Computed values

r²SCAN+rVV10 predicts that a (001) slab of potassium lead telluride K2Pb2Te3 (space group Pnma, orthorhombic) has an ionization energy of 4.07 eV. r2SCAN predicts that the (100) surface of BaSm2Te4 (space group Pnma) (remark: 4f levels left out) has an ionization energy of 4.65 eV. r2SCAN predicts that a (012) slab of MgSiAsP (space group I212121, orthorhombic) has an ionization energy of 5.42 eV. r²SCAN+rVV10 gives a (001) slab of CuTe2I (space group P21/c, monoclinic) an ionization energy of 5.37 eV. r2SCAN gives a (100) slab of calcium niobium fluoride CaNbF6 (space group R-3m, rhombohedral) an ionization energy of 4.24 eV. r2SCAN predicts that a (0001) slab of yttrium indium telluride YInTe2 (space group R-3m, rhombohedral) has an ionization energy of 3.92 eV. r²SCAN+rVV10 predicts that a (010) slab of HgAu2SnSe3S (space group Cm, monoclinic) has an ionization energy of 5.97 eV. r2SCAN predicts that a (201) slab of lanthanum scandium gallium oxide La8Sc7GaO24 (space group P-1, triclinic) has an ionization energy of 6.00 eV.